Simulation summary

CoNiSi4 (P4/mmm), dilute-limit Pd incorporation; r²SCAN; dissolution energy of palladium -0.44 eV; solution enthalpy ΔH_sol of Pd at the solid solubility limit 0.58 eV; change in supercell volume due to one Pd atom 9.0 Å³